- AlVRh₂ (space group P4/mmm): r2SCAN meta-GGA states at the Fermi level 0.45 per eV per atom
- CuRh₂Fe (space group P4/mmm): r2SCAN meta-GGA bulk modulus 210 GPa
- Pt₄PdLa₂Si₃ (space group P4̄m2): r2SCAN meta-GGA colour CIELAB (L*) 75, colour CIELAB (a*) -1, colour CIELAB (b*) 4, colour CIELAB (C*) 4
- PuPdOTe₂ (space group P4/nmm): r2SCAN meta-GGA states at Fermi level with spin-orbit coupling 0.87 per eV per atom
- Ta2MnFe5B2 (space group P4/mbm): r2SCAN meta-GGA mean Bader basin volume (Ta) 12.7 Å³, mean Bader basin volume (Mn) 11.2 Å³, mean Bader basin volume (Fe) 11.2 Å³, mean Bader basin volume (B) 8.3 Å³
- Al₄Au₂CaSi (space group P4/nmm): r2SCAN meta-GGA resistivity times mean free path along worst axis 26.3 ×10⁻¹⁶ Ω m²
- C₂H₄N₄O₃S (space group P2₁/c): HSE06 hybrid DFT theoretical least direct gap 4.38 eV, theoretical band gap with spin-orbit coupling 4.38 eV
- InLiTeS (space group Cc): r2SCAN+rVV10 electron mass (at 17° from c) 0.24 m_e, electron mass (along b) 0.29 m_e, electron mass (at 17° from the normal to the bc plane) 0.35 m_e
- NpHo₃Cs₃S₈ (space group R3̄m): r2SCAN+rVV10 shifted to the HSE06 gap (remark: 4f levels left out) onset of direct absorption at 1 per μm 2.96 eV, theoretical onset above band gap 0.13 eV, onset of direct absorption at 10 per μm 3.87 eV, direct absorption at 589 nm 0.00 per μm, efficiency of an ideal solar cell 0.5 μm thick by direct absorption 4.2 %
- Sr2Co4GaSi3 (space group P4mm): r2SCAN meta-GGA mean interband ε2 from 800 to 2500 nm 23
- Pu₂O₂Te (space group I4/mmm): HSE06 hybrid DFT theoretical band gap 1.65 eV
- CuYSrTeS₂ (space group Cmcm): r2SCAN+rVV10 (remark: elastically unstable) density 4.70 g/cm³
- AuCu₃Hf₂ (space group P4mm): r2SCAN meta-GGA electrons per atom (filled shells, Hf 5d) 3.3, band centre from the Fermi level (filled shells, Hf 5d) -3.00 eV, electrons per atom (filled shells, Cu 3d) 9.7, band centre from the Fermi level (filled shells, Cu 3d) -3.86 eV, electrons per atom (filled shells, Au 5d) 9.5, band centre from the Fermi level (filled shells, Au 5d) -5.98 eV
- Zn₃PdLa₂ (space group Fmmm): r2SCAN meta-GGA plasma frequency 3.66 eV, rms Fermi velocity 3.74 ×10⁵ m/s, resistivity times mean free path 15.7 ×10⁻¹⁶ Ω m², lowest plasma frequency 3.17 eV, highest plasma frequency 3.89 eV, resistivity times mean free path along best axis 13.7 ×10⁻¹⁶ Ω m²
- IrAc₂CaO₆ (space group P2₁/c): r2SCAN meta-GGA net moment 0.10 μB per atom
- NiSi3 (space group P21/m): r2SCAN meta-GGA unscreened plasma energy of free electrons 4.73 eV, least unscreened plasma energy over polarisations 4.13 eV, lowest plasmon 19.78 eV, sunlight absorbed by an opaque piece 40 %, daylight through a 10 nm film 15 %, width of hyperbolic range 0.00 eV